Calculated properties

When PrBi2O4Br (P4/mmm, #123) is calculated with HSE06 (remark: 4f levels left out), the theoretical energy band gap is 2.02 eV.